When ZrSe2 [I-42d] is calculated with MACE-MPA-0 (machine-learned potential) (remark: without LO-TO splitting), the ω<sub>max</sub>(Γ) is 221 cm^-1.
We ran SevenNet-0 (machine-learned potential) on Sn<sub>2</sub>GeSi<sub>3</sub>N<sub>8</sub> [Pm] (under uniaxial strain of +2.4% in the [001] direction, other dimensions fixed) and found that its total energy per atom referenced to zero strain is 4.807 meV atom⁻¹ and its uniaxial stress σ (positive in tension) is 5.089 GPa.
When GeSe<sub>2</sub> (germanium(IV) selenide) [P6<sub>2</sub>22] is calculated with HSE03, the calculated smallest direct gap is 0.699 eV. When GeSe2 (P21/c) is measured, the band gap is 2.5 eV (crystalline).
We ran PET-MAD-S 1.6 (machine-learned potential) on KSnPBr<sub>2</sub> [P-6m2] and found that its C<sub>44</sub> is 14.10 GPa, its Poisson's ratio (Voigt–Reuss–Hill average) is 0.290, its polycrystalline longitudinal sound velocity is 3.603 km s⁻¹, its polycrystalline transverse sound velocity is 1.959 km s⁻¹ and its Debye temperature Θ<sub>D</sub> from the average sound velocity is 205.5 K.